{"compound": "amorphous B50Si50 oxide", "method": "r2SCAN with HSE06's shift", "remark": "a learned potential made the glass", "theoretical optical gap E_opt from Tauc extrapolation [eV]": 8.16, "real part of the refractive index at 633 nm": 1.462}
{"compound": "amorphous Zr67Hf25Si8 oxide", "method": "r2SCAN with HSE06's shift", "remark": "a learned potential made the glass", "theoretical optical gap E_opt from Tauc extrapolation [eV]": 5.15, "real part of the refractive index at 633 nm": 2.137}
{"compound": "a-La2O3-Y2O3-SiO2-HfO2 (26 mol% SiO2, 21.4 mol% Y2O3 and 21.4 mol% HfO2, balance La2O3)", "method": "r2SCAN with HSE06's shift", "remark": "a learned potential made the glass", "theoretical optical gap E_opt from Tauc extrapolation [eV]": 5.58, "real part of the refractive index at 633 nm": 1.973}
{"compound": "a-Bi2O3-La2O3-WO3-TeO2 (13.7 mol% WO3, 13.1 mol% Bi2O3 and 11.9 mol% La2O3, balance TeO2)", "method": "r2SCAN with HSE06's shift", "remark": "a learned potential made the glass", "theoretical optical gap E_opt from Tauc extrapolation [eV]": 3.77, "real part of the refractive index at 633 nm": 2.131}
{"compound": "a-Al0.64Si0.24B0.12OxNy (N/(N+O) = 0.17)", "method": "r2SCAN with HSE06's shift", "remark": "a learned potential made the glass", "theoretical optical gap E_opt from Tauc extrapolation [eV]": 5.55, "real part of the refractive index at 633 nm": 1.676}
{"compound": "a-SiO2-SrO-Al2O3 (22.1 mol% SrO and 10.5 mol% Al2O3, balance SiO2)", "method": "r2SCAN with HSE06's shift", "remark": "a learned potential made the glass", "theoretical optical gap E_opt from Tauc extrapolation [eV]": 6.53, "real part of the refractive index at 633 nm": 1.556}
{"compound": "a-As37Ge24Se39", "method": "r2SCAN with HSE06's shift", "remark": "a learned potential made the glass; this method failed a lab check: Tauc gap, between like materials", "theoretical optical gap E_opt from Tauc extrapolation [eV]": 1.13}
{"compound": "a-SnO2-Ga2O3-WO3 (24.2 mol% Ga2O3 and 9.9 mol% WO3, balance SnO2)", "method": "r2SCAN with HSE06's shift", "remark": "a learned potential made the glass", "theoretical optical gap E_opt from Tauc extrapolation [eV]": 3.03, "real part of the refractive index at 633 nm": 2.013}
{"compound": "a-Ga19Ge44Te37", "method": "r2SCAN with HSE06's shift", "remark": "a learned potential made the glass; this method failed a lab check: Tauc gap, between like materials", "theoretical optical gap E_opt from Tauc extrapolation [eV]": 0.673}
{"compound": "a-HfO2-Sc2O3-ZrO2-Al2O3 (28.9 mol% ZrO2, 16.4 mol% Sc2O3 and 9.4 mol% Al2O3, balance HfO2)", "method": "r2SCAN with HSE06's shift", "remark": "a learned potential made the glass", "theoretical optical gap E_opt from Tauc extrapolation [eV]": 5.32, "real part of the refractive index at 633 nm": 2.069}
{"compound": "a-SnO2-ZnO-WO3 (23 mol% ZnO and 10 mol% WO3, balance SnO2)", "method": "r2SCAN with HSE06's shift", "remark": "a learned potential made the glass", "theoretical optical gap E_opt from Tauc extrapolation [eV]": 2.79, "real part of the refractive index at 633 nm": 2.083}
{"compound": "amorphous Al2O3/Nb2O5-doped HfO2 (12.7 mol% Al2O3 and 8.5 mol% Nb2O5)", "method": "r2SCAN with HSE06's shift", "remark": "a learned potential made the glass", "theoretical optical gap E_opt from Tauc extrapolation [eV]": 4.48, "real part of the refractive index at 633 nm": 2.054}